First-principles data

gas-phase reaction P(OMe)3 + NH3 → P(NH2)(OMe)2 + MeOH
functional: ωB97M(2)//PBE0-D3(BJ)
remark: not checked against measurements; the barrier from the reactants' complex may be much higher
single-step enthalpy of the transition state relative to separated reactants at 298 K: 196.8 kJ/mol

boron–cesium neutral-atom pair in isolation, lowest electronic state found, the interaction energy over the bare nuclei's repulsion
functional: scalar-relativistic r2SCAN
remark: not checked against measurements
Coulomb screening factor for atoms 1.2 Å apart: 0.00914
Coulomb screening factor for atoms 1.3 Å apart: 0.00657
Coulomb screening factor for atoms 1.4 Å apart: 0.00469
Coulomb screening factor for atoms 1.5 Å apart: 0.00332
Coulomb screening factor for atoms 1.6 Å apart: 0.00231
Coulomb screening factor for atoms 1.8 Å apart: 0.000979

one Ag atom on free-standing pristine monolayer 1H-MoSe2, at the transition state for passing through
functional: r2SCAN+rVV10
energy cost of deforming the sheet: 5.69 eV

NiSi (011) surface (Pnma), outer planes as cut: Ni2/Ni2/Si2/Si2 at depths of 0.0/0.4/1.1/2.1 Å, axes: 5.2 × 3.4 × 5.6 Å
functional: rev-vdW-DF2
remark: not checked against measurements
surface energy (at mid-range chemical potentials): 2.8 J m⁻²
surface energy (Si-poor limit): 2.7 J m⁻²
surface energy (Si-rich limit): 3.0 J m⁻²

CaTiO$_{3}$ in the perovskite structure with 3 La and 3 Al substituting for Ca and Ti, respectively, per 8 f.u., one quasi-random cell, stress-free, space group P1, pseudocubic axes a ≤ b ≤ c, single domain at 0 K and fixed strain
functional: DFT (PBEsol)
remark: the same calculation in r2SCAN+rVV10 missed its lab check; the perovskite cell's tilts and polarity may come from its cation order; the cell is polar, so this may be a frozen ferroelectric's response; r2SCAN+rVV10 overestimates undoped CaTiO3's permittivity
lowest principal static dielectric constant: 45.4
intermediate principal static dielectric constant: 70.2
highest principal value of the static permittivity tensor: 85.8

N_O defect in amorphous InGaZnO$_{4}$, at an O site originally bonded to Ga at 1.83 Å, Ga at 1.85 Å, Zn at 1.96 Å
functional: HSE06 hybrid DFT
remark: a learned potential made the glass; not checked against measurements, and a related check on crystals missed; a single hole may be bound too weakly; one site in one model
effective correlation energy U: 0.81 eV

one Co atom on free-standing graphene with a divacancy whose 4 rim atoms are replaced by N
functional: r2SCAN+rVV10
remark: this method missed its lab check
adsorption energy at the most stable site, relative to the isolated atom (positive = bound): 7.69 eV
energy relative to bulk Co at its deepest site: -2.79 eV
ΔE$_{min}$ (ref. adatom on pristine sheet): -6.86 eV

a Ge dangling bond (backed by two Si and one Ge) near the interface of SiO2 on relaxed Si0.5Ge0.5(001), 0.9 Å into the Si0.5Ge0.5 from interface 1, total charge 0, reaction: Ge• + H2 → Ge-H + H
functional: LC-ωPBE
remark: one path at one site in one model; the released atom ends up bonded, not free; the same calculation in HSE06 missed its lab check
initial-state energy relative to the isolated neutral dangling bond and gas-phase H$_{2}$: 0.06 eV
ΔE$_{TS}$ vs. DB⁰ + H$_{2}$(g): 1.36 eV
energy of the final state with respect to the neutral dangling bond plus free H$_{2}$: 0.11 eV
reaction energy from isolated reactants to isolated products: 1.12 eV

Ru (Fm$\bar{3}$m), Ga_Ru at the (111) intrinsic stacking fault, relative to its site in the bulk
functional: r2SCAN (VASP)
remark: not checked against measurements; the reference site may not be converged
site energy at 1.1 Å from the fault center (hexagonal stacking): 0.398 eV
segregation energy in a cubic-stacked layer 3.2 Å from the fault centre: 0.110 eV
segregation energy in a cubic-stacked layer 5.4 Å from the fault centre: -0.073 eV
segregation energy in a cubic-stacked layer 9.8 Å from the fault centre: -0.038 eV

gas-phase dissociative ionization e⁻ + Ru(allyl)I(CO)3 → RuI(CO)3 + allyl⁺ + 2 e⁻
functional: B2GP-PLYP-D3(BJ)//ωB97X-D3(BJ)
remark: not checked against measurements
thermochemical threshold at 0 K: 10.85 eV

O-covered Ir(111) (0.25 ML, fcc sites, 2×2), surface Ir atom (bonded to 9 Ir, and to N of the adsorbate; 1.2 Å below the adsorbate-free surface's top heavy atom) beside intact adsorbed NH3, coverage 0.98 per nm²
functional: PBEsol ΔSCF on r2SCAN+rVV10 geometries
BE(Ir 4f7/2) relative to the Fermi edge with single-line experimental calibration: 60.57 eV
E$_{B}$(Ir 4f7/2) − E$_{B}$(substrate Ir 4f7/2): -0.23 eV

α-cristobalite SiO2(101) with 4.9 single silanols per nm², reaction O-Zr(C5H5)(NMe2)2* + H2O + H2O → O-Zr(C5H5)(NMe2)(OH)* + HNMe2 + H2O (co-reactant's ligand exchange; following O-H* + ZrCp(NMe2)3 → O-Zr(C5H5)(NMe2)2* + HNMe2; the grafted Zr is bonded to one O of the surface), 1.63 nm² cell
functional: ωB97M-V//r2SCAN+rVV10 with a CCSD(T) cluster correction
remark: not checked against measurements
co-adsorption energy of both molecules before reaction, negative if bound: -1.22 eV
reaction energy from separated reactants to separated products: -0.39 eV
reaction energy ΔE, separated reactants → adsorbed products (before desorption): -1.49 eV
energy required to desorb both gaseous products: 1.09 eV

amorphous In-Ga-Zn oxide (In:Ga:Zn = 1:1:4), Zn atom (bonded to 4 O; 3.84 Å from the defect) at an O vacancy (charge 0; the missing O was bonded to 1 In, 1 Ga and 1 Zn; nearest metals In at 1.9 Å, Zn at 2.0 Å, Ga at 2.0 Å, Zn at 3.2 Å and Zn at 3.3 Å)
functional: LAK on r2SCAN geometries
remark: such values missed their lab check; a learned potential made the glass; it may ionize in a larger cell
C_Q(⁶⁷Zn): -29.4 MHz

gas-phase DEA reaction AcOH + e⁻ → OAc⁻ + H, parent molecule: acetic acid
functional: CCSD(T)//ωB97X-D3(BJ)
remark: not checked against measurements
thermochemical threshold at 0 K: 1.42 eV

one Sn atom on free-standing monolayer 1H-MoS2 with three empty S columns about one ring
functional: RPBE on r2SCAN+rVV10 geometries
remark: not checked against measurements; leaving the opening costs more
permeation barrier across the sheet, referenced to the landing site: 2.78 eV

AlN, interstitial iron atom, charge +1, 3 unpaired electrons, no free-carrier scattering, 1e20 defects/cm³
functional: PBEsol (partly with r2SCAN force constants) + T-matrix and Boltzmann transport
remark: the same calculation in r2SCAN missed its lab check on dopants that give free carriers; the defect's scattering is probably a little low; leaves out scattering by the defect's spin or reorientation
mean phonon relaxation rate due to defect scattering at 2 THz: 1.2 ns⁻¹
mean phonon relaxation rate due to defect scattering at 3 THz: 9.1 ns⁻¹
mean phonon relaxation rate due to defect scattering at 4 THz: 69 ns⁻¹
mean phonon relaxation rate due to defect scattering at 6 THz: 180 ns⁻¹
mean phonon relaxation rate due to defect scattering at 8 THz: 120 ns⁻¹
mean phonon relaxation rate due to defect scattering at 12 THz: 120 ns⁻¹

near-interface Ga dangling bond backed by three N, SiO$_{2}$ on the polar faces of GaN, 0.7 Å into the GaN from interface 1, the Ga face, (0001), of GaN against SiO2, total charge 0, reaction: Ga• + H2O → Ga-OH + H
functional: HSE06 hybrid DFT
remark: one path at one site in one model; the released atom ends up bonded, not free; an end point may not be fully relaxed; may include a change elsewhere in the stack; not checked against measurements
initial-state energy relative to the isolated neutral dangling bond and gas-phase H$_{2}$O: -1.21 eV
ΔE$_{TS}$ vs. DB⁰ + H$_{2}$O(g): 0.57 eV

ordered Hf$_{0.5}$Zr$_{0.5}$O$_{2}$ (Pc), vacant zirconium site, polar orthorhombic phase, Hf and Zr in alternate (001) planes, charge -1, spin 1/2, about C1 symmetry, nucleus: Hf with 7 O at 2.02 to 2.24 Å, 4.57 Å from the atom with the most spin
functional: DD-PBE0 on HSE06 geometries
remark: the state is in doubt; the isotropic part lacks core polarization
isotropic hyperfine coupling constant of ¹⁷⁷Hf: 1.18 MHz
dipolar ¹⁷⁷Hf hyperfine coupling constant T (A∥ = a$_{iso}$ + 2T): 0.53 MHz

2H-MoSe2 (P63/mmc) with V on 3.12% of the Mo sites (5.0×10²⁰ cm⁻³), bulk layered crystal, periodic array of neutral dopants, at the undoped r2SCAN+rVV10 lattice, no spin-orbit coupling
functional: LAK on r2SCAN+rVV10 geometries
remark: not checked against measurements
free holes per dopant: 1

bcc molybdenum (110) junction with a 3-atomic-plane Ta-terminated rock-salt TaN(111) liner, listed from the bottom up, matched at 6:5:6 surface cells, strained by up to 0.9%, each crystal's close-packed rows turned from the last one's by 19° then 19°
functional: RPBE
remark: the same calculation in r2SCAN missed its lab check; an idealized interface
work of adhesion per unit area of the upper Mo to the TaN: 4.54 J m⁻²

dimer-reconstructed Si(100)-(2×1) surface with each dimer atom capped by one Br, etch step (*Si)2SiBr2 + H(g) → (*Si)SiHBr2 + *Si• (H• breaking the Si-Si back bond; once the site has reacted with 1 Br2), 1.18 nm² cell
functional: rev-vdW-DF2//r2SCAN+rVV10
remark: not checked against measurements; includes the strain of a crowded layer; one ligand starts as a bridge to another atom; other bonds change too
reaction energy ΔE$_{r}$ from the isolated reactants to the product: -1.98 eV

amorphous multicomponent oxide with In, Ga and Zn cations in a mole ratio of 4:2:3, O atom (neighbours Zn at 2.02 Å (which has 4 O), Zn at 2.07 Å (4 O), In at 2.16 Å (4 O), In at 2.19 Å (5 O); 2.82 Å from the defect) at an O vacancy (charge +1; the missing O was bonded to 2 In and 2 Zn; nearest metals In at 2.0 Å, Zn at 2.2 Å, Zn at 2.6 Å, In at 3.2 Å and In at 3.5 Å)
functional: r2SCAN meta-GGA
remark: a learned potential made the glass; it may ionize in a larger cell; this form is never the stable one in HSE06
s contribution to the local spin moment in the PAW sphere: 0.011 electrons
on-site p spin magnetisation within the PAW radius: 0.056 electrons

amorphous multicomponent oxide with In, Ga and Zn cations in a mole ratio of 5:1:3, O atom (bonded to 1 Ga and 2 Zn; 2.74 Å from the defect) at interstitial H (charge -1; as H on metal; nearest metals Zn at 1.6 Å, Zn at 1.7 Å, Zn at 2.9 Å, In at 2.9 Å and Ga at 3.0 Å)
functional: HSE06 on r2SCAN geometries
remark: such values missed their lab check; a learned potential made the glass; usually not the lowest form at this charge; the sign means little, as η is near 1
C_Q(¹⁷O): -4.84 MHz

gas-phase dissociative ionization e⁻ + AlH3(NMe3) → AlH3⁺ + NMe3 + 2 e⁻
functional: CCSD(T)//ωB97X-D3(BJ)
remark: not checked against measurements
thermochemical threshold at 0 K: 11.87 eV